| crystal | space group | method | Re ε_r at 633 nm wavelength | imaginary part of the dielectric constant at a wavelength of 633 nm |
|---|---|---|---|---|
| MgZnGa | P6̄m2, no. 187 | r²SCAN | 9.8 | 55 |
| Y₃Mg₃CuGe₂ | P6̄2m, no. 189 | r²SCAN | 7.3 | 25 |
| La8Zn2Al | C2/m | r²SCAN | -11 | 24 |
| AuAs₃Te₄ | I4/mmm, no. 139 | r2SCAN+rVV10 | -37 | 17 |